Simulation summary

- 4H-SiC, Rh_C center, 4H polytype, quasi-cubic (k) C site, charge +1, no free-carrier scattering, 1e20 defects/cm³: HSE06 (partly with r²SCAN force constants) + T-matrix and Boltzmann transport (remark: the same calculation in r2SCAN missed its lab check on dopants that give free carriers; the defect's scattering is probably a little low; from a small supercell, whose images affect the defect strongly) average inverse relaxation time for phonon-defect scattering at 2 THz (force-constant change ΔK only) 0.22 ns⁻¹, average inverse relaxation time for phonon-defect scattering at 3 THz (force-constant change ΔK only) 1.3 ns⁻¹, average inverse relaxation time for phonon-defect scattering at 4 THz (force-constant change ΔK only) 15 ns⁻¹, average inverse relaxation time for phonon-defect scattering at 6 THz (force-constant change ΔK only) 39 ns⁻¹, average inverse relaxation time for phonon-defect scattering at 8 THz (force-constant change ΔK only) 150 ns⁻¹, average inverse relaxation time for phonon-defect scattering at 12 THz (force-constant change ΔK only) 130 ns⁻¹